Simulation summary

low quartz (SiO₂), complex formed by C replacing O and C replacing O, charge -1, C1 symmetry, local vibrational mode: the 2nd highest of 2, shared by the defect's C and C, in a phonon gap / RPBE at r2SCAN's lattice (remark: its lab check passed, but had no case like this) / harmonic wavenumber ν̃ 932 1/cm
clean Si(001)-(2×1) surface, band of the wag of PH2 bonded to Si (one mode per cell) at the reacting site after the step PH3(g) → PH2* + H* (at the two atoms of one dimer (bare Si and bare Ge)), cell area 2.4 nm² / PBEsol (remark: the product may have lower forms) / band position (harmonic approximation) 612 1/cm
hydroxylated monoclinic HfO2(-111), with 2.3 terminal OH and 2.3 bridging OH per nm², band of the Hf-O stretch of OH bonded to Hf (mixed with the torsion of OH bonded to Hf; one mode per cell) at the reacting site before the step O-H* + SiMe3(NMe2) → O-SiMe3* + HNMe2, 1.3 nm² cell / r2SCAN+rVV10 (remark: such values missed their lab check in r2SCAN+rVV10) / band position (harmonic approximation) 536 1/cm
OH-terminated α-Al₂O₃(0001) with 15.3 bridging OH nm⁻², band of the rock of CH3 bonded to Si (mixed with the bend of OH bonded to two Al; the 2nd highest in wavenumber of 3 such; 2 modes per cell) at the reacting site after the step O-H* + SiMe3Cl → O-SiMe3* + HCl, cell area 1.4 nm² / rev-vdW-DF2 (remark: such values missed their lab check in r2SCAN+rVV10; the product may have lower forms) / harmonic freq. (intensity-weighted avg.) 750 1/cm
beta-Si3N4 (space group P63/m), C on Si's site next to Ge on Si's site, charge 0, Cs symmetry, local vibrational mode: the 2nd highest of 4, in a phonon gap / PBEsol at r2SCAN's lattice (remark: its lab check passed, but had no case like this) / harmonic wavenumber ν̃ 813 1/cm